Calculated properties

[WC] SrMgLa2 [Pmm2]: electronic density of states near the Fermi level (within about 0.2 eV) = 1.258 states/eV per atom, Fermi velocity averaged over the Fermi surface = 2.597 10⁵ m/s